Simulation summary

Crystal & Space group & Case & Theory & Remark & Result \\
\hline
TiTa2Ge3Si3 & C2 & - & optB88-vdW & doubtful: it includes the strain energy of another functional's geometry & formation energy -0.3 eV per atom \\
MoSn2 & I4/mcm & Ge substituting for Sn, 1 in 16 & HSE06 hybrid DFT & - & substitution energy 0.2 eV \\
CaIn2Bi2 & P6_3/mmc & - & PET-OMAD-S (machine-learned potential) & - & bulk modulus 35 GPa \\
Y3Si & - & (010)-cut slab, ~14 Å thick & r2SCAN meta-GGA & - & work function 3.0 eV \\